orthorhombic ZrPd6Pt2 in Immm; LDA (remark: doubtful: it includes the strain energy of another functional's geometry); energy of mixing from ZrPt8 and ZrPd8 in the I4/mmm structure: -7.476 meV/atom